Task: estimate the r²SCAN+U result for orthorhombic Y₂VO₅ (P2₁2₁2₁).
Answer: spin splitting between the valence band edges 1.60 eV and width of the fully spin-polarized energy window above the CBM 0.73 eV

Task: estimate the r²SCAN+rVV10 result for C8H12CuN4O6V2 (P21/c).
Answer: spin splitting between the valence band edges 0.12 eV and width of the fully spin-polarized energy window above the CBM 0.28 eV

Task: estimate the r²SCAN+rVV10 result for monoclinic C₁₂H₁₂Br₂CuN₂ (C2/c).
Answer: spin splitting between the valence band edges 0.01 eV and width of the fully spin-polarized energy window above the CBM 0.70 eV

Task: estimate the r²SCAN+U result for Fr3CrF6 (Fm-3m).
Answer: spin splitting between the valence band edges 2.32 eV and width of the fully spin-polarized energy window above the CBM 0.16 eV